First-principles data

r2SCAN+rVV10 predicts that Nd4AsS3 (I4/mmm) has a crystallographic density D_x of 6.34 g/cc, a formation energy with respect to competing phases of 2 meV per atom and a DOS at E_F of 0.41 per eV per atom. HSE06 predicts that Pb8Ti7NbO24 (Pm-3m) has a crystallographic density D_x of 8.39 g/cc.